DFT results

W substituting for Hf in HfTa5C6 [P-3m1] (1 in 4) was studied in HSE06 (remark: doubtful), where its substitution energy equals 2.8 eV.

The (100) surface of MgNiSn2 [Cmmm] (9.2 Å film) was studied in r2SCAN+rVV10 (remark: doubtful), where its DOS within ~0.2 eV of EF equals 0.581 states/eV per atom.

ScHf5C6 (010) [C2/m] (t_film = 4.9 Å) was studied in HSE12s, where its DOS within ~0.2 eV of EF equals 0.333 states/eV per atom.

Within TM, a neutral Al-on-Ga antisite defect in Ti2Rh2Ni2GaAl [P-4m2] (vs. pure elements, 32 atoms/cell) (remark: doubtful: it includes the strain energy of another functional's geometry) is found to have a formation energy E_f of -0.2 eV.

Sc6PtCu5 (010) [Cmmm] (t_film = 20.5 Å) was studied in HSE06 (remark: doubtful: it includes the strain energy of another functional's geometry), where its surface energy equals 1.4 J m-2.

Within HSE06, a neutral In vacancy in InGaB2N4 [I-42m] (32 atoms per supercell) is found to have a computed largest spacing between adjacent energy levels near the Fermi level of 0.701 eV, a computed energy gap between occupied and unoccupied states of 0.000 eV, a total magnetization of the cell of 3 μB and a max. atomic spin moment ms of 0.524 μB.

FeNi2 [Cmcm] was studied in MACE-MPA-0 (machine-learned potential), where its Voigt–Reuss–Hill shear modulus equals 88.94 GPa, its VRH Young's modulus equals 231.2 GPa, its ν_VRH equals 0.300, its vL (polycrystal) equals 6.056 km s⁻¹, its aggregate shear-wave velocity VS equals 3.238 km s⁻¹ and its Debye temperature ΘD from the average sound velocity equals 479.8 K.

Within HSE06, Sc6Si2C [Fm-3m] is found to have a DOS within ~0.4 eV of EF of 0.741 states/eV per atom.

Within HSE06, YNiSiN (100) [P4/nmm] (t_film = 7.2 Å) is found to have a DOS within ~0.2 eV of EF of 0.429 states/eV per atom.

Within r2SCAN, Ba5BiAs2 [I4/mcm] is found to have a unit-cell parameter a of 9.065 Å and a unit cell dimension c of 15.67 Å.

AlGeSe [C2/m] was studied in HSE06+D3(BJ), where its computed band gap equals 1.4 eV.

LaYSbO2 (100) [I4mm] (t_film = 5.9 Å) was studied in r2SCAN, where its surface energy equals 0.9 J m-2.

Within HISS, TiSnS2Se2 [Cm] is found to have a DOS within ~0.4 eV of EF of 0.031 states/eV per atom.

Within HSE06+D3, an ultrathin sheet of CuB2C8N8 [C2/m] (1 monolayer) is found to have a valence band maximum below the vacuum level of 10.8 eV.

Within HISS, Ir at the Ag position in Ag2CO3 [P2_1/m] (doped with 12.5% iridium) (remark: doubtful: it relaxed to a cell whose proportions differ from the given one's by over 8%) is found to have a computed largest spacing between adjacent energy levels near the Fermi level of 2.074 eV, a computed energy gap between occupied and unoccupied states of 2.074 eV, a total magnetization of the cell of 2 μB and a max. atomic spin moment ms of 1.173 μB. In the lab, undoped Ag2CO3 (monoclinic, P21/m) shows a band gap of 2.5 eV.

Within rVV10, In3GaTe2Se2 [P3m1] is found to have a unit-cell parameter a of 4.209 Å and a unit cell dimension c of 33.80 Å.

Ba at the Sr position (14-fold site) in Sr3CuSn3 [P-1] (1/12 substitution) was studied in r2SCAN+D3(BJ)-ATM, where its DOS within ~0.4 eV of EF equals 0.323 states/eV per atom.

Within HSE06, Ba3Hf2O7 [I4/mmm] is found to have a computed largest spacing between adjacent energy levels near the Fermi level of 5.156 eV and a computed energy gap between occupied and unoccupied states of 5.156 eV.

Within r2SCAN+D3(BJ)-ATM, the (100) surface of Rb2VCl3F [Immm] (10.5 Å film) (remark: not the ground state) is found to have a valence band maximum below the vacuum level of 2.8 eV.

Ga5PAs3Sb (010) [Imm2] (t_film = 4.0 Å) was studied in HSE06, where its computed minimum vertical band gap equals 1.700 eV.

Within BEEF-vdW, Ru at the Fe position in FeCo5 [P-62m] (1/6 substitution) is found to have a DOS within ~0.4 eV of EF of 1.168 states/eV per atom, a spin polarisation in the vicinity of the Fermi level of -51.98 % and a max. atomic spin moment ms of 2.587 μB.

Within HSE06, TiMoSi4 (001) [C2/m] (t_film = 14.1 Å) is found to have a vacuum work function of 4.3 eV.

Within PBEsol, InGa6AlN8 [P3m1] is found to have a computed largest spacing between adjacent energy levels near the Fermi level of 0.905 eV and a computed energy gap between occupied and unoccupied states of 0.905 eV.

Within TM, a neutral Sc vacancy (12-fold site) in Y2Sc2O [P4/mmm] (vs. pure elements, 30 atoms/cell) (remark: doubtful: it includes the strain energy of another functional's geometry) is found to have a formation energy E_f of 2.0 eV.

Within r2SCAN+D3(BJ), an ultrathin sheet of HfZr2Se3Te3 [Cm] (1 monolayer) is found to have a ⟨dNN⟩ of 2.747 Å, a thickness d from the bottommost to the topmost atom of 3.718 Å, a unit-cell parameter a of 3.875 Å and a unit-cell edge length b of 20.19 Å.

Mg2Zn3Se2Te3 (11-20) [R3m] (t_film = 8.5 Å) was studied in HSE06, where its ⟨dNN⟩ equals 2.551 Å, its geometric slab thickness excluding atomic radii equals 7.381 Å and its separation of the closest pair of atoms equals 2.420 Å.

Mn3P [I-4] was studied in r2SCAN, where its magnetic moment per atom equals 2.3 μB per atom.

GaAl2P2Sb (010) [Cm] (t_film = 10.0 Å) was studied in r2SCAN+SOC, where its surface energy equals 0.8 J m-2.

A neutral Fe-on-Co antisite defect (site 2 of 2) in Fe4CoPdNi2 [Pm] (vs. pure elements, 48 atoms/cell) was studied in SevenNet-l3i5 (machine-learned potential), where its formation energy E_f equals 0.3 eV.

MoCrAs4 [Cm] was studied in HSEsol, where its mean atomic volume equals 15 A^3/atom.

Within r2SCAN, the (11-20) surface of CaVGe3 [P63/mmc] (12.3 Å film) (remark: doubtful: the cells may be in different spin or electronic states, so their differences needn't come from the stated change) is found to have a vacuum work function of 4.5 eV.

Within LDA, an ultrathin sheet of Hf2TiTe6 [R-3] (1 monolayer) is found to have a computed band gap of 0.0 eV.